AgAuSn2 [P4/mmm, No. 123]; r2SCAN+rVV10+SOC; density of states within about 0.2 eV of the Fermi level 0.393 states/eV per atom
Ni2SeO [Fmmm, No. 69]; AM05; volume 13.4 Å³/atom
antiperovskite Co4N; PBEsol+DMFT; calculated band gap 0.00 eV
InTiPt6 [P4/mmm, No. 123]; GGA-PBEsol (remark: without LO-TO splitting); top optical phonon 241 cm-1
ScNi5 [F-43m, No. 216]; HISS; calculated band gap 0.00 eV
BeMg3S3Se [R3m, No. 160]; r²SCAN; density 2.491 g/cm³; mean distance to the nearest neighbour 2.337 Å; lattice constant a 3.907 Å; lattice constant c 38.89 Å; mean distance from the Be site to its 4 nearest neighbours 2.274 Å
SrCrO4 [I41/amd, No. 141]; PET-MAD-S 1.6 (machine-learned potential); shear modulus (Hill average) 25.19 GPa; Young's modulus (Hill average) 67.14 GPa; elastic constant C11 127.0 GPa; elastic constant C12 19.19 GPa; elastic constant C13 37.49 GPa; elastic constant C33 170.9 GPa
CaCd2Sb2 [P-3m1, No. 164]; HSE; calculated band gap 0.76 eV